Calculated properties

## amorphous In-Ga-Zn oxide (In:Ga:Zn = 3:2:1), In atom (neighbours O at 2.01, 2.14, 2.20 and 2.22 Å; H at 1.85 Å; nearest metal Ga at 2.86 Å; 1.85 Å from the defect) at an O vacancy holding one H (charge +1; as H on metal; the missing O was bonded to 3 In and 1 Ga; nearest metals In at 1.9 Å, In at 2.2 Å, In at 2.6 Å, Ga at 2.7 Å and In at 3.8 Å)
LAK on r2SCAN geometries results
remark: such values missed their lab check, which had only other elements; a learned potential made the glass
¹¹⁵In C_Q: 142 MHz
η (EFG): 0.60

## single Ta atom on free-standing monolayer 1H-MoS2 doped with O at both S sites of one column, where it lands
r2SCAN+rVV10 results
Bader charge of Ta: 1.45 e
Hirshfeld magnetic moment of Ta: 0.61 μB
M_tot: 1 μB
distance of closest approach between Ta and O atoms: 1.84 Å
distance of closest approach between Ta and S atoms: 2.40 Å
distance of closest approach between Ta and Mo atoms: 2.52 Å

## beta-gallium oxide (space group No. 12), Cd_Ga center, charge -1, on the Ga site with 6 O at 1.94 to 2.07 Å, atom: Ga with 6 O at 1.90 to 2.08 Å, 3.1 Å from the defect
r2SCAN results
ground-state Bader charge of Ga: 2.00 e
Δq_Bader(Ga) relative to the pristine bulk: 0.00 e

## gas-phase reaction ReCp(CO)2(PMe3) → ReCp(CO)2 + PMe3
a collision-limit estimate on ωB97M(2)//PBE0-D3(BJ) results
remark: not checked against measurements
upper bound on log10(k∞/s⁻¹) at 200 °C: -14.7
upper bound on log10(k∞/s⁻¹) at 300 °C: -8.7
upper bound on log10(k∞/s⁻¹) at 400 °C: -4.6

## Cl/InP(110) with 8.2 Cl atoms nm⁻² adsorbed on the originally clean surface, removal of one surface atom as InCl(g), 1.47 nm² cell
r2SCAN+rVV10 results
remark: not checked against measurements; a rebuilt layer, which a real surface needn't reach; an upper bound
energy of removal at the most favourable site found, using surface ligands where any are needed: 2.22 eV

## wurtzite GaN with 8.33% Mg and 8.33% Ti on the cation sublattice, (0001) film at 0% biaxial strain, one quasi-random Ga40Mg4Ti4N48 cell
PBEsol results
remark: not checked against measurements
c-axis longitudinal acoustic velocity with piezoelectric stiffening: 7.66 km/s

## hydroxylated (-111) surface of monoclinic ZrO2, with 4.5 bridging OH groups per nm², dichlorobis(cyclopentadienyl)hafnium adsorbed, 1.33 nm² cell
transition-state theory on r2SCAN+rVV10 results
remark: not checked against measurements; includes a rearrangement of the surface
Arrhenius desorption activation energy of the intact molecule at 250 °C: 1.50 eV
lg(A/s⁻¹) for desorption of the undissociated molecule, T = 250 °C: 18.2
log10 of the molecular desorption rate constant in s⁻¹ at 150 °C: 0.3
log10 of the molecular desorption rate constant in s⁻¹ at 250 °C: 3.8
log10 of the molecular desorption rate constant in s⁻¹ at 350 °C: 6.1
log10 of the molecular desorption rate constant in s⁻¹ at 450 °C: 7.7

## the reaction WF6* + B* → WF5* + BF* on W(110)
harmonic transition-state theory on r2SCAN+rVV10//rev-vdW-DF2 results
remark: the same calculation in rev-vdW-DF2 missed its lab check on barriers; an adsorbed state has a lower form, perhaps behind a barrier; DFT didn't follow the whole path
base-10 logarithm of the per-site forward rate constant in s⁻¹ at 200 °C and unit coverages: 5.5
base-10 logarithm of the per-site forward rate constant in s⁻¹ at 300 °C and unit coverages: 6.7
base-10 logarithm of the per-site forward rate constant in s⁻¹ at 400 °C and unit coverages: 7.4

## an N vacancy with added O near the interface of Si3N4 on Si(001), 0.1 Å into the Si from interface 1
HISS results
remark: one site in one model; the same calculation in HSE06 missed its lab check
ε(+1/0) − E_VBM, Si: 0.72 eV

## amorphous InGaZnO4, O atom (of a hydroxyl; neighbours Zn at 2.00 Å (which has 4 O), In at 2.17 Å (5 O); H at 0.970 Å; 0.97 Å from the defect) at interstitial H (charge +1; as a hydroxyl; nearest metals Zn at 2.4 Å, Ga at 2.5 Å, In at 2.8 Å, In at 2.9 Å and Zn at 2.9 Å)
LAK ΔSCF on r2SCAN geometries results
remark: a learned potential made the glass; includes a lasting rearrangement of the glass; without the cell's charged background, about 0.2 eV higher per unit of positive charge
O 1s core-level binding energy shift relative to the O average in the defect-free film: 1.48 eV

## polar orthorhombic ZrO2 (Pca2₁) with N on 3.12% of anion sites, charge-compensated by vacancies on 1.56% of O sites, (001) film at 0% biaxial strain, Zr32O61N2 cell, single domain, axis 1 the long one and 3 along the polarization as counted from fluorite
PBEsol results
remark: not checked against measurements
piezoelectric constant e33: -1.19 C/m2
piezoelectric constant e31: -1.24 C/m2
piezoelectric constant e32: -1.56 C/m2
piezoelectric constant e15: -0.19 C/m2
piezoelectric constant e24: 0.74 C/m2

## the gas-phase abstraction Ir(EtCp)(chd) + CH3 → Ir(cyclo[CH2CHCHCHCHCH])(EtCp) + CH4, chd: 1,3-cyclohexadiene
transition-state theory with Eckart tunneling on ωB97M-V//ωB97X-D3(BJ) results
remark: not checked against measurements
log10 P_rxn (per collision, T = 100 °C, high-pressure limit): -8.6
log10 P_rxn (per collision, T = 200 °C, high-pressure limit): -7.9
log10 P_rxn (per collision, T = 300 °C, high-pressure limit): -7.3
log10 P_rxn (per collision, T = 400 °C, high-pressure limit): -6.8